Computed values

Calculations on a C atom (in a molecule with no bond to the surface; bonded to 3 H and N; one of 6 alike) of intact adsorbed ZrCp(NMe2)3 on amorphous SiO2 with 4.1 Si-CH3 per nm² (coverage 0.69 per nm²) with PBEsol ΔSCF on r²SCAN+rVV10 geometries (remark: not checked against measurements; one small patch, and a learned potential made the glass) yield a C 1s core-level shift relative to C bonded to 3 H and N in gas-phase ZrCp(NMe2)3 of -0.90 eV.
Calculations on a C atom (bonded to H and 2 N, and to Ru of the surface; one of 2 alike) of intact adsorbed 1,2,4-triazole on pristine Ru(0001) (coverage 0.99 per nm²) with RPBE ΔSCF on r²SCAN+rVV10 geometries (remark: not checked against measurements) yield a core-level C 1s binding-energy shift (relative to C bonded to H and 2 N in gaseous triazole, 1.32 and 1.36 Å from its heavy neighbours, after adding the adsorbate-free surface's work function) of -1.40 eV.
With r²SCAN ΔSCF on r²SCAN+rVV10 geometries, we obtain for a C atom (bonded to O and 2 C, and to O of the surface) of intact adsorbed hexafluoroacetylacetone (enol) on amorphous InGaZnO₄ surface at a coverage of 6.9 OH per nm² (coverage 0.86 per nm²) (remark: not checked against measurements; one small patch, and a learned potential made the glass; the surface is metastable, as it has a lower form; at best metastable, as a reacted form is lower; a bond of the surface opens) a ΔEB(C 1s) vs. C bonded to O and 2 C in Hhfac(g) (heavy-neighbor distances 1.23, 1.43 and 1.54 Å) of -0.95 eV, an initial-state part of the C 1s shift (relative to C bonded to O and 2 C in gaseous Hhfac, 1.23, 1.43 and 1.54 Å from its heavy neighbours) of 0.08 eV and a final-state (screening) part of the C 1s shift (relative to C bonded to O and 2 C in gaseous Hhfac, 1.23, 1.43 and 1.54 Å from its heavy neighbours) of -1.03 eV.
Calculations on a C atom (in C2H6AlO3; bonded to 3 H and Al) of the adsorbed product of the step O-AlMe2* + O3 → O-AlMe(CH2-OOOH)* (earlier: AlMe3 monomer binds at O-H and loses Me as CH4) on hydroxylated α-Al₂O₃ (0001) facet with bridge-bonded OH at a surface concentration of 15.3/nm² (coverage 0.73 per nm²) with HSE06 ΔSCF on r²SCAN+rVV10 geometries (remark: not checked against measurements; the product may have lower forms) yield a C 1s core-level shift (CLS) referenced to C coordinated by 3 H and Al in the free AlMe3 molecule of -2.03 eV.
Calculations on a C atom (in C5H3F6O2; bonded to 3 F and C; one of 2 alike) of reacted hexafluoroacetylacetone (enol) (turned into C5H3F6O2 (with H from the slab, on Si)) on dimerized Si(100) (2×1) with a monolayer of H, one on each dimer atom (coverage 0.85 per nm²) with HSE06 ΔSCF on r²SCAN+rVV10 geometries (remark: not checked against measurements; other products may be lower) yield a ΔEB(C 1s) relative to the free Hhfac molecule's C bonded to 3 F and C (non-H neighbours at 1.34, 1.34, 1.34 and 1.52 Å) of -2.11 eV.
With HSE06 ΔSCF on r²SCAN+rVV10 geometries, we obtain for a C atom (in C9H24HfN3O3; bonded to 2 H, N and C; one of 2 alike) of the adsorbed product of the step O-Hf(NEtMe)3* + O3 → O-Hf(NEtMe)2(NMeCHMe-OOOH)* (earlier: Hf(NEtMe)4 binds at O-H and loses NEtMe as HNEtMe) on hydroxylated monoclinic HfO2(-111), with 2.3 terminal OH and 2.3 bridging OH per nm² (coverage 0.76 per nm²) (remark: not checked against measurements; the product may have lower forms) an EB(C 1s) − EB(C 1s of C bonded to 2 H, N and C in gas-phase Hf(NEtMe)4) of -0.08 eV.
With PBEsol ΔSCF on r²SCAN+rVV10 geometries, we obtain for a C atom (bonded to 3 H and N; one of 6 alike) of intact adsorbed SiH(NMe2)3 on Ir(111)-(2×2)-O (θ = 1/4, fcc sites) (coverage 0.98 per nm²) (remark: not checked against measurements; at best metastable, as a reacted form is lower) a C 1s core-electron binding energy shift (ΔCEBE) from C attached to 3 H and one N in gaseous (Me2N)3SiH, with the substrate's pre-adsorption work function φ added of -0.21 eV.
Calculations on a C atom (bonded to 3 H and S) of intact adsorbed MeSO3H on Mo(110) with one threefold-site O atom per two top-layer Mo atoms (2×1 periodicity) (coverage 0.89 per nm²) with RPBE ΔSCF on r²SCAN+rVV10 geometries (remark: not checked against measurements; at best metastable, as a reacted form is lower) yield a core-level C 1s binding-energy shift (relative to C bonded to 3 H and S in gaseous MeSO3H, after adding the adsorbate-free surface's work function) of -1.30 eV.
With HSE06 ΔSCF on r²SCAN+rVV10 geometries, we obtain for a C atom (in C7H13N2Zr; bonded to H, 2 C and Zr; one of 5 alike) of the adsorbed product of the step N-Zr(C5H5)(NMe2)2* + NH3 → N-Zr(C5H5)(NH2)(NMe2)* + HNMe2 (earlier: ZrCp(NMe2)3 binds at N-H and loses NMe2 as HNMe2) on β-Si3N4(0001) with 6.0 NH2 and 6.0 NH per nm² (coverage 0.67 per nm²) (remark: not checked against measurements; the product may have lower forms) a core-level C 1s binding-energy shift (relative to C bonded to H, 2 C and Zr in gaseous ZrCp(NMe2)3) of -0.94 eV.
Calculations on a C atom (in C9H24HfN3; bonded to 3 H and C; one of 3 alike) of the adsorbed product of the step Hf(NEtMe)4 → Hf(NEtMe)3* + NEtMe* on bare (-111) surface of monoclinic ZrO₂ (coverage 0.75 per nm²) with PBEsol ΔSCF on r²SCAN+rVV10 geometries (remark: not checked against measurements; the product may have lower forms) yield a C 1s binding energy shift relative to C bonded to 3 H and one C in gas-phase Hf(NEtMe)4 of -0.14 eV.